Simulation summary

zinc-blende gallium antimonide, carbon on the antimony site, defects of charge -1 at 1×10²⁰ cm⁻³, 300 K, single-mode relaxation time approximation, no scattering by free electrons or holes by r2SCAN + T-matrix and Boltzmann transport (remark: this method missed its lab check on dopants that give free carriers; the defect's scattering is probably a little low) => 50% accumulation frequency of the lattice thermal conductivity 1.0 THz, phonon MFP at 50% thermal conductivity accumulation 540 nm
gas-phase dissociative ionization e⁻ + MoCl5(NHMe) → MoCl4(NHMe) + Cl⁺ + 2 e⁻ by PBE0-D3(BJ)//ωB97X-D3(BJ) (remark: not checked against measurements) => thermochemical threshold at 0 K 14.27 eV
one Ti adatom on free-standing monolayer 1H-MoS2 with one Mo replaced by Re by r2SCAN+rVV10 (remark: this method missed its lab check; a lower state that displaces an atom of the sheet isn't counted) => depth of the deepest binding site below the free-atom energy (positive if bound) 3.00 eV, lowest-energy-site energy with respect to bulk titanium 1.88 eV, ΔE_min (ref. adatom on pristine sheet) -0.55 eV
aqueous conversion of [Ag(H2O)4]⁺ (tetrahedral, singlet) to [Ag(H2O)3]⁺ (T-shaped, singlet), balanced with H2O(l) by ωB97M-V/SMD//B3LYP-D4 with 12 explicit outer waters and a learned potential's vibrations (remark: not checked against measurements; unsure by about 10 kJ/mol) => standard Gibbs energy change (ΔG°, 25 °C) 24.0 kJ mol⁻¹
fluorinated wurtzite ZnO(10-10), with 11.9 F per nm², reaction Zn(NMe3)* + 2 F* → Zn vacancy + ZnF2(NMe3)(g) at a top Zn atom (originally bonded to 4 F and 1 O), 1.34 nm² cell by HSE06-D3(BJ)//r2SCAN+rVV10 (remark: not checked against measurements; a state may be metastable; the surface is metastable, as it has a lower form) => E_des(etch product) 2.64 eV
amorphous InGaZnO4 film surface with an areal OH density of 6.9/nm², reaction C3H9OSi* + H* → C3H10OSi at a full inhibitor layer of (dimethylamino)trimethylsilane (bound by SiMe3(NMe2) + H* → SiC3H9* + C2H7N; 3.4 per nm²), supercell area of 1.16 nm² by optB88-vdW//r2SCAN+rVV10 (remark: r2SCAN+rVV10 missed its lab check on layers' densities and losses; one patch of a glass that a learned potential made; the saddle may be that of another motion; the slab has a lower form) => Ea 1.33 eV
tellurobismuthite (bismuth telluride), fluorine on the tellurium site, at the 3a Wyckoff position with 6 Bi nearest neighbours, average distance 3.27 Å by HSE06 => F–Bi nearest-neighbour bond length for charge +1 2.50 angstrom, displacement of F from the lattice site in charge state +1 1.22 angstrom, F–Bi nearest-neighbour bond length for charge -1 2.53 angstrom, displacement of F from the lattice site in charge state -1 1.35 angstrom
Al3Zr [I4/mmm], 0.2 at.% excess Al, D023 structure by RPBE + transition-state theory with r2SCAN vibrations (remark: the same calculation in r2SCAN missed its lab check on diffusion in compounds; a lower path may exist) => Ea(Zr, ∥ c, 300 °C) for net transport, non-tracer 4.49 eV, log10 of the mass-transport (non-tracer) diffusion coefficient of Zr along the c axis in cm²/s at 100 °C -60.9, log10 of the mass-transport (non-tracer) diffusion coefficient of Zr along the c axis in cm²/s at 300 °C -39.7, log10 of the mass-transport (non-tracer) diffusion coefficient of Zr along the c axis in cm²/s at 400 °C -33.9
O-for-Bi substitution in a freestanding monolayer of BiOCl by HSE06 (remark: such sites, shapes and spins missed their lab check) => net spin polarization N_↑ − N_↓ in the +2 charge state 1 μB, net spin polarization N_↑ − N_↓ in the +1 charge state 0.0 μB, net spin polarization N_↑ − N_↓ in the 0 charge state 1 μB, net spin polarization N_↑ − N_↓ in the -1 charge state 2 μB, net spin polarization N_↑ − N_↓ in the -2 charge state 1 μB
the gas-phase ion-pair formation e⁻ + RuFCl → RuCl⁺ + F⁻ + e⁻ by ωB97M-V//ωB97X-D3(BJ) (remark: not checked against measurements) => thermochemical threshold at 0 K 9.69 eV
hydroxylated monoclinic ZrO2(-111) with 4.5 bridging OH/nm², reaction O-H* + SiH(NMe2)3 → O-SiH(NMe2)2* + HNMe2 (first ligand exchange), surface supercell of 1.33 nm² by ωB97M-V//r2SCAN+rVV10 (remark: not checked against measurements) => energy of the separated products relative to the separated reactants -0.70 eV, E_rxn at the most stable site found (separated products vs. separated reactants) -1.70 eV, reaction energy from separated reactants to adsorbed products, before desorption -1.31 eV, desorption energy of the gaseous product 0.61 eV
gas-phase oxygen transfer Ru(tmm)(CO)2 + N2O → RuO(tmm)(CO)2 + N2, tmm: trimethylenemethane by PW6B95-D3(BJ)//ωB97X-D3(BJ) (remark: the same calculation in ωB97M-V missed its lab check on activation energies) => ΔH‡(298 K) relative to separated reactants on the triplet surface 184.3 kJ mol⁻¹
removal of one neutral iodine atom from gaseous TaI2⁻ to leave TaI⁻ by ωB97M-V//ωB97X-D3(BJ) (remark: not checked against measurements; includes a large, rough spin-orbit shift; a ground state's spin is unsure) => energy change on dissociation at 0 K 3.97 eV
atomic N adsorbed on fluorinated monoclinic HfO2(-111), with 18.3 F per nm², adsorbate density 0.76 nm^-2 by rev-vdW-DF2//r2SCAN+rVV10 (remark: not checked against measurements; the surface is metastable, as it has a lower form; a bond of the surface opens) => electronic adsorption energy ΔE_ads, exothermic negative -1.11 eV, energy of adsorption from half an isolated N2 molecule 4.04 eV
isolated neutral Si–Se atom pair, lowest state found, impact parameter b = 0, vs. Ecm by scalar-relativistic PBE0 (remark: not checked against measurements) => classical turning point at 1 eV 1.575 angstrom, classical turning point at 3 eV 1.528 angstrom, classical turning point at 10 eV 1.412 angstrom, classical turning point at 30 eV 1.227 angstrom, classical turning point at 100 eV 0.950 angstrom, classical turning point at 300 eV 0.710 angstrom
OsAl [Pm-3m], Cl trapped at a vacancy of Os, Cl next to 8 Al and 5 Os, including the vacancy's formation, Cl taken from Cl2 gas, removed Os referred to the pure element by r2SCAN (remark: not checked against measurements) => E_sol (no ZPE) 3.04 eV, zero-point-corrected energy of solution ΔE_sol 3.05 eV
Ruddlesden-Popper-type Ca4Ti3O10, stress-free P21/c crystal, undistorted RP cell directions, a no longer than b by r2SCAN+rVV10 (remark: the Ruddlesden-Popper cell can't hold tilts that may lower it) => lattice parameter a 3.820 angstrom, b 3.820 angstrom, c 26.999 angstrom, unit-cell volume per formula unit (V/Z) 196.93 Å3
the gas-phase dissociative ionization e⁻ + Ta(NEtMe) → Ta + NEtMe⁺ (rearranged) + 2 e⁻ by PBE0-D3(BJ)//ωB97X-D3(BJ) (remark: not checked against measurements; an atom's spin-orbit lowering may be too small) => thermochemical threshold at 0 K 8.81 eV
Pca2₁ Hf0.5Zr0.5O2 with 12.5% Ce on the cation sites, zero external stress, single Hf14Zr14Ce4O64 SQS cell, concerted ferroelectric switching via tetragonal geometry by PBEsol (remark: the same calculation in r2SCAN+rVV10 missed its lab check; real films switch at far lower fields) => intrinsic coercive field from the maximum slope of the switching path, forward 9.9 MV/cm, ideal coercive field from the steepest point of the switching energy profile, backward 9.2 MV/cm
alpha-molybdenum ditelluride, hydrogen on the tellurium site by r2SCAN+rVV10 (remark: the spin is unsure) => unpaired-electron count n_unp at a net charge of +1 0.0, unpaired-electron count n_unp at a net charge of 0 1, local magnetic moment on the H atom in charge state 0, within its PAW sphere 0.00 μB
formation of cyclo[CCH2CHCHCHCH2CH2CH]* and H* from cyclo[CCH2CH2CHCHCH2CH2CH]* on the Si termination of IrSi(011) (lattice constants b < a < c) by rev-vdW-DF2 (remark: this method missed its lab check) => forward barrier Ea,fwd, referenced to the adsorbed reactant 0.33 eV
vapor-phase ligand metathesis of Nb(CH3)3Cl2 with Si2H6 giving NbH(CH3)2Cl2 and CH3SiH2SiH3 by PBE0-D3(BJ)//ωB97X-D3(BJ) (remark: not checked against measurements) => ΔHr(T = 298 K) -8.8 kJ mol⁻¹
Pca2₁ ZrO2 with 6.25% Gd on cation sites, compensated by vacancies on 1.56% of O sites, (111) film, +1% biaxial strain, Zr30Gd2O63 SQS cell, homogeneous polarization switching via Pbcm with O crossing the cation planes by PBEsol (remark: the same calculation in r2SCAN+rVV10 missed its lab check; real films switch at far lower fields) => intrinsic coercive field from the maximum slope of the switching path, forward 16.1 MV/cm, ideal coercive field from the steepest point of the switching energy profile, backward 15.1 MV/cm
gaseous NiOF, name: fluorooxonickel by ωB97M-V//ωB97X-D3(BJ) (remark: the doublet is spin-contaminated, so the true gap may differ much) => E_elec(S = 1/2) − E_elec(S = 3/2) 0.28 eV
dissociation of adsorbed TiI4 into TiI3* and I* on Al-terminated Al3Ti(110) by rev-vdW-DF2 => transition-state Ti–I bond length for the bond being broken 3.66 angstrom, magnitude of the imaginary frequency at the transition state in the rigid-slab approximation 30 cm⁻¹, net atomic Bader charges summed over the adsorbate in the transition state -1.46 e, ZPE correction to Ea,fwd -0.01 eV
wurtzite-structure AlN containing 4.17 at.% boron and 4.17 at.% gadolinium relative to total cations, zero stress, single Al44B2Gd2N48 SQS, monodomain state by r2SCAN+rVV10 (remark: not checked against measurements) => e33 1.51 C/m², e31 -0.56 C/m², e15 -0.32 C/m², effective piezoelectric stress coefficient e31,f of a clamped film -1.03 C/m²
gas-phase reaction Co(CO)3(NO) → Co(CO)2(NO) + CO by r2SCAN-D4//PBE0-D3(BJ) (remark: this method missed its lab check; the functionals disagree widely; the program warned about an electronic state) => bond-breaking enthalpy at 298 K 189.6 kJ mol⁻¹
amorphous gallium-zinc oxide (5:1 Ga:Zn), Ga atom (bonded to 5 O; 3.81 Å from the defect) at an O vacancy holding one H (charge -1; as H on metal; the missing O was bonded to 2 Ga and 1 Zn; nearest metals Ga at 1.2 Å, Ga at 1.8 Å, Zn at 2.5 Å, Ga at 3.3 Å and Ga at 3.3 Å) by r2SCAN (remark: such values missed their lab check; a learned potential made the glass; metals trap two of the electrons, and in HSE06 such forms are almost never as stable as charge +1) => ⁷¹Ga QCC (C_Q) -17.5 MHz, quadrupole asymmetry parameter η 0.44
dissociative electron ionisation of an isolated CHF2CHF2 molecule into CHF2CHF⁺, atomic fluorine and 2 outgoing electrons, parent molecule: 1,1,2,2-tetrafluoroethane by PBE0-D3(BJ)//ωB97X-D3(BJ) => thermochemical threshold at 0 K 14.27 eV
alpha-gallium nitride, lithium on the gallium site, charge -1, spin 1/2, about C3v symmetry, nucleus: N with 3 Ga at 1.88 to 1.90 Å and 1 Li at 1.96 Å, 3.44 Å from the atom with the most spin, mean of 3 alike by r2SCAN on HSE06 geometries => ¹⁴N nuclear quadrupole coupling constant -1.98 MHz, net unpaired spin inside the atomic Voronoi polyhedron 0.034 electrons
the reaction cyclo[C(C(CH)(CH3))CCHC(CH3)(O)CHCH]* + O* → cyclo[C(C(C)(CH3))CCHC(CH3)(O)CHCH]* + OH* on Ru(10-11) by RPBE//rev-vdW-DF2 => activation barrier with respect to the separately adsorbed reactants 1.83 eV
Si27C18O45H54 supercell representing low-k OSG (SiCOH) with 2 terminal methyls per 3 Si, reaction Si-CH3 + CH3OH → Si-OCH3 + CH4 of one molecule with one Si-CH3 bond, transition state for one representative 1.83 Å Si–C bond, attacked Si coordinated by 3 O and 1 C, leaving C by 3 H and 1 Si at 109°, 111° and 112° to that bond by r2SCAN+rVV10 (remark: the glass is a bond-switching model) => imaginary normal-mode frequency with the remainder of the glass matrix immobilized 1143 cm⁻¹, r(Si_attacked–C_leaving) 2.18 angstrom, distance from the molecule-derived O to the attacked Si site 1.79 angstrom, distance between the attacking molecule's oxygen and the transferring hydrogen 1.15 angstrom, distance between the leaving C and the transferred H 1.44 angstrom